Calculated properties

## SiO2(101) (α-cristobalite, single SiOH: 4.9 nm⁻²), C atom (in C4H12N2Sn; bonded to 3 H and N; C-N 1.46 Å; one of 3 alike) of the adsorbed product of the step O-Sn(NMe2)3* + H → O-Sn(NMe2)2* + HNMe2 (earlier: Sn(NMe2)4 binds at O-H and loses NMe2 as HNMe2), adsorbed at a surface density of 0.61 × 10¹⁴ per cm²
HSE06 ΔSCF on r2SCAN+rVV10 geometries results
remark: not checked against measurements; the product may have lower forms
ΔEB(C 1s) vs. gas-phase Sn[N(CH3)2]4 (C bonded to 3 H and N): 0.39 eV

## HF-mediated Si–O bond hydrolysis in Si(OSiH3)2F–OSiH3 (SiO2 cluster model) in water, 3 extra explicit H2O, [etchant] = 1 M, associative pathway
B3LYP-D4/C-PCM results
remark: this method missed its lab check
ΔG at 25 °C from the lower to the upper of the two points defining the ωB97M-V barrier: 78.2 kJ/mol

## SiCl4 adsorbed on bare C(100)-(2×1), symmetric-dimer reconstruction, coverage 0.99 per nm², reacted: split into SiCl3 (on C) and Cl (on C), 1 Si-Cl bond opened
r2SCAN+rVV10 results
remark: this method missed its lab check; other products may be lower
E_ads for reactive adsorption from the gas phase (negative if exothermic): -2.04 eV

## polar orthorhombic (Pca21) Hf0.5Zr0.5O2 with Ti on 3.12% of the cation sites, stress-free, one quasi-random Zr16Hf15TiO64 cell
PBEsol results
remark: not checked against measurements
cell length a: 5.238 Å
cell parameter b: 5.025 Å
c lattice parameter: 5.049 Å

## C replacing one Si atom at a depth of 0.6 Å in Ni-terminated δ-Ni2Si(100), indexed with b < a < c
rev-vdW-DF2 results
remark: this method missed its lab check on pure metals
ΔE_seg (this site minus the equivalent site at 3.5 Å depth): -0.58 eV

## restructured surface of fluorine-containing amorphous Al2O3 following uptake of 7.2 HF per nm², periodic surface cell, 1.11 nm² in area
r2SCAN+rVV10 results
remark: a rebuilt layer, which a real surface needn't reach; one patch of a glass that a learned potential made
initial mean Bader charge of surface Al later bonded to 1 added F: 2.59 e
mean QTAIM (Bader) atomic charge of surface Al in the modified surface, 1 added F attached: 2.60 e
⟨d(Al–O)⟩ of the intact back bonds before modification for surface Al bonded to 1 of the added F atoms: 1.832 Å
mean Al–O back-bond length after modification, intact back bonds of surface Al bonded to 1 added F: 1.831 Å

## CH2NH adsorbed on the N/Ti-terminated TiN(100) surface
detailed balance with unit sticking on optB88-vdW//rev-vdW-DF2 results
remark: the same calculation in rev-vdW-DF2 missed its lab check on binding energies
log10 of the desorption rate constant in s⁻¹ at 200 °C: 5.4
log10 of the desorption rate constant in s⁻¹ at 300 °C: 7.3
log10 of the desorption rate constant in s⁻¹ at 400 °C: 8.5

## vacancy-compensated Mg-doped Pca2₁ HfO2, Mg on 6.25% of cation sites and vacancies on 3.12% of O sites, (001) thin film under +2% epitaxial strain, equal biaxial, one Hf30Mg2O62 SQS supercell, single-domain, Cartesian 1 along the longest lattice vector of the polar cell, 3 along +P with fluorite as the zero of polarization
r2SCAN+rVV10 results
remark: not checked against measurements
stiffness matrix element C11: 282 GPa
stiffness matrix element C22: 363 GPa
stiffness matrix element C33: 370 GPa
stiffness matrix element C23: 113 GPa
stiffness matrix element C13: 83 GPa
stiffness matrix element C12: 87 GPa

## amorphous InGaO_x (In/Ga = 1/2), O atom (bonded to 1 In and 2 Ga; 3.34 Å from the defect) at an O vacancy (charge 0; the missing O was bonded to 2 In and 2 Ga; nearest metals Ga at 1.8 Å, In at 1.8 Å, Ga at 2.2 Å, In at 2.8 Å and Ga at 3.5 Å)
r2SCAN results
remark: not checked against measurements; a learned potential made the glass; includes a lasting rearrangement of the glass; with the core hole its sign may differ
O 1s XPS binding energy shift (initial-state approximation) referenced to the mean of all O sites in the defect-free film: -0.50 eV
ΔEB(O 1s, initial state) with respect to the same site in the defect-free cell: -0.25 eV

## RuTi (space group Pm-3m), Co migration by the vacancy mechanism, on Ti's site, paired with a vacancy of Ti
optB86b-vdW on r2SCAN geometries results
remark: not checked against measurements; an upper bound; activation energies built on it missed their lab check
activation energy for migration in three dimensions: 2.68 eV
maximum saddle-point energy of the dopant-moving jumps, with the lowest dopant–vacancy pair as zero: 2.33 eV

## a-InGaZnO (In:Ga:Zn = 1:1:2), O atom (bonded to 2 In and 2 Zn; 3.64 Å from the defect) at an O vacancy (charge 0; the missing O was bonded to 1 In and 3 Zn; nearest metals In at 1.6 Å, Zn at 1.8 Å, Zn at 2.3 Å, Zn at 2.4 Å and Ga at 3.6 Å)
LAK on r2SCAN geometries results
remark: such values missed their lab check; a learned potential made the glass
oxygen-17 quadrupolar coupling C_Q: -3.23 MHz

## a-SiO2 between two TiN(001) contacts (1.7 extra O/nm²), Ti atom (bonded to 5 N at 2.06 to 2.17 Å and 1 H at 2.09 Å; bonded to the added H; in the electrode's outer plane) at interstitial H (2.0 Å into the amorphous SiO2 from the electrode's outer plane) in a stack
PBEsol ΔSCF on r2SCAN geometries results
remark: atoms' shifts narrowly missed their lab check; one small model of the interface
titanium 2p3/2 photoelectron binding energy Eb below the Fermi level, calibrated to one experimental reference line: 455.81 eV
EB(Ti 2p) − mean EB(Ti 2p, defect-free electrode interior): 0.26 eV
initial-state contribution to the Ti 2p core-level shift relative to the mean line position inside the electrode without the defect: 0.39 eV
contribution of final-state effects to the titanium 2p XPS shift from the mean peak position inside the electrode of the defect-free system: -0.13 eV

## elementary step CH3C(CH2)CHC(CH2)CH2* + O* → CH3C(CH)CHC(CH2)CH2* + OH* on Ru(10-15)
harmonic transition-state theory on r2SCAN+rVV10//rev-vdW-DF2 results
remark: the same calculation in rev-vdW-DF2 missed its lab check on barriers
log10 of the forward rate constant in s⁻¹ at 200 °C, per site at unit coverages: -9.5
log10 of the forward rate constant in s⁻¹ at 300 °C, per site at unit coverages: -5.6
log10 of the forward rate constant in s⁻¹ at 400 °C, per site at unit coverages: -2.9
log10 of the reverse rate constant in s⁻¹ at 300 °C, per site at unit coverages: -0.2

## wurtzite AlN (space group P6_3mc, #186), V_N–Ga_Al, most stable geometry for each charge state
HSE06 results
remark: not checked against measurements
shift of the defect formation energy on -1.5% hydrostatic volume change, q = +1, Fermi level pinned at the valence band maximum: 12 meV
shift of the defect formation energy on +1.5% hydrostatic volume change, q = +1, Fermi level pinned at the valence band maximum: -21 meV
formation energy at -2% (001) biaxial strain relative to the unstrained crystal, charge state +1, Fermi level at the valence band maximum: -213 meV
formation energy at +2% (001) biaxial strain relative to the unstrained crystal, charge state +1, Fermi level at the valence band maximum: 144 meV
E_form(ε = -1%) − E_form(ε = 0), uniaxial σ ∥ [100], q = +1, EF = EV, lowest-energy orientation: -45 meV
E_form(ε = +1%) − E_form(ε = 0), uniaxial σ ∥ [100], q = +1, EF = EV, lowest-energy orientation: 19 meV

## gas-phase oxidative addition Ru(PhEt) + NH3 → RuH(PhEt)(NH2), PhEt: ethylbenzene
transition-state theory with Eckart tunneling on ωB97M-V//ωB97X-D3(BJ) (ωB97X-V for some structures) results
remark: this method missed its lab check on rates; needs a change of spin, so may be far slower; may be far slower at low pressure
base-10 logarithm of the probability of reaction per collision on the triplet surface at 100 °C in the high-pressure limit: -6.4
base-10 logarithm of the probability of reaction per collision on the triplet surface at 200 °C in the high-pressure limit: -5.9
base-10 logarithm of the probability of reaction per collision on the triplet surface at 300 °C in the high-pressure limit: -5.6
base-10 logarithm of the probability of reaction per collision on the triplet surface at 400 °C in the high-pressure limit: -5.3

## amorphous In-Ga-Zn oxide (In:Ga:Zn = 1:3:2), H atom (of a hydroxyl; nearest O at 0.975 and 2.14 Å; its O has Ga at 1.90 Å (which has 4 O), Zn at 2.00 Å (4 O)) at an O vacancy holding two H (charge +2; as one H on metal and a hydroxyl; the missing O was bonded to 2 Ga and 1 Zn; nearest metals Ga at 1.9 Å, Ga at 2.0 Å, Zn at 2.9 Å, Ga at 3.3 Å and Ga at 3.3 Å)
LAK on r2SCAN geometries results
remark: such values missed their lab check, which had only other elements; a learned potential made the glass
²H NMR quadrupolar coupling parameter C_Q: 0.266 MHz
electric field gradient asymmetry parameter: 0.07

## diamond cubic Si (space group Fd-3m), Mg on Si's site, charge +1, spin 3/2, about Td symmetry
HSE06 results
remark: such values missed their lab check; not corrected for spin contamination; values under 150 MHz may be the supercell's
ZFS parameter D (spin-spin only): 0.00 MHz
magnitude of the zero-field splitting parameter E (spin-spin contribution only): 0.00 MHz

## a-InGaZnO (In:Ga:Zn = 2:1:2), Ga atom (neighbours O at 1.84, 1.88, 1.95, 1.97 and 2.09 Å; nearest metal Zn at 2.96 Å), undefected host, quenched structure no. 4
LAK ΔSCF on r2SCAN geometries results
remark: not checked against measurements; a learned potential made the glass
Ga 2p binding energy relative to the average for gallium in the defect-free film: -0.09 eV

## ClF3 on Si0.5Ge0.5(100) whose Si–Ge dimers carry OH on Si and H on Ge, alternating sides along the row, molecular adsorption, coverage 0.82 nm⁻²
r2SCAN+rVV10 results
remark: one random arrangement of the alloy; at best metastable, as a reacted form is lower in r2SCAN+rVV10
surface deformation energy: 0.33 eV
adsorbate contribution to the deformation energy: 0.53 eV
adsorbate-slab interaction energy, excluding deformation energies: -1.71 eV
adsorption energy contribution from nonlocal vdW correlation: -0.16 eV
ΔE_ZPE on adsorption: 0.00 eV
highest adsorbate harmonic frequency: 553 cm^-1

## Hf/N-terminated HfN(100) with an adlayer of H atoms, slab area 1.03 × 10⁻¹⁴ cm² per cell
rev-vdW-DF2 results
remark: not checked against measurements; the program warned about an electronic state
average formation energy per adsorbed species at 17.5 per square nanometre, relative to H2 in the gas phase: -0.20 eV
average formation energy per adsorbed species at 19.5 per square nanometre, relative to H2 in the gas phase: -0.18 eV
average formation energy per adsorbed species at 23.4 per square nanometre, relative to H2 in the gas phase: -0.11 eV

## SiF3I on Si-terminated RhSi(011) (MnP prototype, axes b < a < c)
rev-vdW-DF2 results
nearest-neighbour I_ads–Rh_surf distance: 3.02 Å
longest F-Si bond length in the adsorbate: 1.59 Å
r(Si–I) within the adsorbate: 2.44 Å

## zinc- and tantalum-codoped wurtzite AlN, with 4.17% and 2.08% of cation sites occupied, respectively, stress-free, one Al45Zn2TaN48 SQS, most favourable unconstrained ferroelectric reversal path identified in a cell of 48 f.u.
r2SCAN+rVV10 results
volume per cation at the transition state: 21.41 Å^3
c/a ratio at the transition state: 1.612
calculated E_gap (at the transition state): 3.05 eV

## OsAl (space group Pm-3m, #221), fluorine trapped by the aluminum vacancy, F–Al coordination number 2, V_Al rearranged to V_Os + Os_Al, vacancy E_f included, references: HF (giving off H2) for F, the pure element for Al
r2SCAN results
remark: not checked against measurements
E_sol (no ZPE): 3.89 eV
dissolution energy including zero-point vibrational energy: 3.81 eV

## wurtzite GaN, P_N–Ca_Ga, charge +1, C1 symmetry, local vibrational mode: the 2nd highest of 3, in a phonon gap
r2SCAN results
remark: its lab check passed, but had no case like this
Δω_harm (¹⁴N → ¹⁵N at an N site 1.82 Å from the defect P): -9.2 cm^-1

## HfSiO4 (space group I41/amd), vacancy of Hf next to a vacancy of O, in its lowest form at each charge
HSE06 results
remark: not checked against measurements
relaxation volume ΔV_rel of the -2 charge state, Fermi energy at the valence band edge: 9.8 Å^3
relaxation volume at charge -2, Fermi level at the bottom of the conduction band: 1.9 Å^3
dE_f/dε_∥ ((001) biaxial strain, tension positive, charge state -2, EF = E_VBM): -105 meV/%
lowest slope of formation energy vs. tensile strain among defect orientations, uniaxial stress along [100], charge -2, Fermi level at the valence band maximum: -86 meV/%
max ∂E_form/∂ε for [100] uniaxial stress, tension positive, maximum taken over orientations, charge state q = -2, εF = VBM: -14 meV/%

## surface dissociation step CHCCCHCHC* + * → CCHCHCCC* + H* on Al/Ir-terminated IrAl(110)
r2SCAN+rVV10//rev-vdW-DF2 results
remark: not checked against measurements
reaction energy with each species adsorbed separately: -0.14 eV

## tetragonal (P42/nmc) ZrO2:Sr with Sr at a cation-site fraction of 6.25% and compensating V_O at an O-site fraction of 3.12%, cell and ions relaxed to zero stress, single Zr30Sr2O62 SQS cell
LDA results
remark: not checked against measurements
pseudocubic lattice parameter, shortest axis: 5.057 Å
intermediate axis length of the pseudocubic unit cell: 5.074 Å
longest pseudocubic lattice constant: 5.102 Å

## RuCp2 adsorbed on hydroxylated wurtzite ZnO(0001), with 5.6 bridging OH per nm², molecular adsorption, coverage 0.92 nm⁻²
rev-vdW-DF2//r2SCAN+rVV10 results
remark: not checked against measurements; the slab has an unscreened polarization field
energy of adsorption, negative when adsorption is favorable: -0.56 eV

## oxidation of the Si–H bond in the silicon cluster model SiH2(SiH3)–H by peracetic acid in water, reactants plus 3 explicit H2O, etchant conc. 1 M, multistep oxidative route
ωB97M-V/SMD//B3LYP-D4 results
remark: this method missed its lab check
G_rel of the reactant complex (RC) at 25 °C, with the infinitely separated reactants set to zero: 24.6 kJ/mol
relative Gibbs energy of TS1 (Si-O formation, 25 °C, separated reactants taken as zero): 120.9 kJ/mol
ΔG(separated reactants → intermediate adduct) at 25 °C: 101.6 kJ/mol
second transition-state free energy at 25 °C for oxygen–hydrogen bond formation with hydrogen transfer and cleavage of the Si–H and O–O bonds, referenced to infinitely separated reactants: 143.2 kJ/mol
Gibbs energy ΔG of the post-reactive complex relative to the reactants at infinite separation (25 °C): -391.8 kJ/mol

## N at O's lattice site in an m-HfO2(010) stack between Mo(110) electrodes, 1.4 Å from the outermost atomic plane of the electrode at interface 1, coordinated by 2 Hf and 2 Mo, 9.4×10¹³ cm⁻²
PBEsol results
remark: one site in one model
change in the electrode's Bader electron count caused by the defect: -0.23
Bader partial charge of N: -1.52 e

## perovskite CaZrO3, (110) film at 0% biaxial strain, space group P-1, pseudocubic axes a ≤ b, single domain at 0 K and fixed strain
PBEsol results
remark: not checked against measurements
minimum eigenvalue of the total (electronic + ionic) dielectric tensor: 30.5
median eigenvalue of the static permittivity tensor εs: 33.1
max. principal static k-value: 67.3

## surface site with coordination number 5 on α-AlF3(01-12), top Al atom (originally bonded to 5 F) carrying 2 acac (the surface has 2 F fewer), periodic surface cell, 1.92 nm² in area
r2SCAN+rVV10 results
remark: a state may be metastable
q_Bader(Al): 2.65 e
net Bader charge of all ligands: -1.65 e
outward relaxation of the Al atom: 0.30 Å
minimum Al-surface bond length: 1.80 Å
remaining surface coordination of the Al atom, ligands excluded: 4